Within r2SCAN, a Ga atom (neighbours O at 1.82, 1.86 and 1.90 Å; H at 1.60 Å; nearest metal In at 3.17 Å; 1.6 Å from the defect) at an O vacancy holding one H (charge 0; as H on metal; the missing O was bonded to 1 In, 1 Ga and 1 Zn; nearest metals Ga at 1.8 Å, In at 2.0 Å, Zn at 2.5 Å, Zn at 2.8 Å and Ga at 3.6 Å) in amorphous form of InGaZnO4 (remark: a learned potential made the glass; it may ionize in a larger cell; this form is never the stable one in HSE06) is found to have a net s spin on the atom (in its PAW sphere) of -0.004 electrons, a net p spin on the atom (in its PAW sphere) of 0.002 electrons and a net d spin on the atom (in its PAW sphere) of 0.010 electrons.